DFT results

single V atom adsorbed on Pd(111)
functional: DFT (PBEsol)
remark: functionals disagree on its spin
distance to the nearest Pd atom (at the easiest hop's saddle): 2.16 Å
height above the clean surface's outermost atom (at the easiest hop's saddle): 1.36 Å
Bader charge (at the easiest hop's saddle): 1.04 e
magnitude of its Hirshfeld spin moment (at the easiest hop's saddle): 0.00 μB